First-principles data

With SCAN, we obtain for ScRhZn3Cd (space group R3m) (remark: doubtful: it includes the strain energy of another functional's geometry) a ΔE_mix vs. F-43m ScRhZn4 and F-43m ScRhCd4 of 43.46 meV/atom.
With DFT-r2SCAN, we obtain for ScRhZnCd3 (space group R3m) (remark: doubtful: the cell and its end members may not have kept one structure) a ΔE_mix vs. F-43m ScRhZn4 and F-43m ScRhCd4 of 35.50 meV/atom.